Simulation summary

## wurtzite AlN (space group P63mc), interstitial N, charge -2, spin 1/2, about Cs symmetry, nucleus: Al with 5 N at 1.90 to 1.99 Å, 1.9 Å from the atom with the most spin, mean of 2 alike
DFT-HSE06 results
remark: this charge is never the stable one
²⁷Al C_Q: 7.17 MHz
η_Q: 0.27
spin-up minus spin-down electron count in the atom's Voronoi cell: -0.002 electrons
s-orbital spin population in the atom's PAW sphere: -0.004 electrons
d-projected spin magnetization within the atom's PAW sphere: 0.004 electrons

## sapphire (Al2O3), H–vacancy complex (H_{i}–Va_{Al}), charge -1, spin 1/2, about C1 symmetry, nucleus: Al with 6 O at 1.84 to 1.99 Å, 1.87 Å from the atom with the most spin
r2SCAN on HSE06 geometries results
²⁷Al C_Q: -1.72 MHz
spin-up minus spin-down electron count in the atom's Voronoi cell: -0.005 electrons